Compound & Symmetry & Case & Theory & Remark & Result \\
\hline
ScPtAl & P-62m & on the lattice of ScPtGa & DFT-LDA & - & density of states N(E) averaged over approximately E$_{F}$ ± 0.2 eV 0.681 states/eV per atom \\
ZrWSi & Pnma, orthorhombic & - & r²SCAN & without LO-TO splitting & ω$_{max}$(Γ) 400 cm-1 \\
Ba$_{4}$Pt & Pm$\bar{3}$m, cubic & - & SevenNet-0 (machine-learned potential) & - & mean atomic volume 52.6 Å^3/atom \\
Co$_{4}$PtNi & P6/mmm, hexagonal & at 6 GPa & GGA-PBEsol & - & lowest optical phonon frequency at Γ (imaginary shown as negative) 52.08 cm-1 \\
MoGaOI$_{4}$ & C2, monoclinic & - & LC-ωPBE & - & magnetic moment per atom 0.14 μB per atom \\
LiIrSe2 & P-3m1 & - & r²SCAN & - & calculated minimum direct energy gap 1.179 eV \\
K3PbSe3 & C2/m & - & WC & doubtful & m$_{h}$* (harmonic average over directions) 0.486 m₀ \\
LuSb2O4Cl & P4/mmm & +2.4% biaxial strain in the (100) plane & MS0 & - & elastic strain energy 4.858 meV atom⁻¹; average in-plane stress (tensile positive) 2.360 GPa \\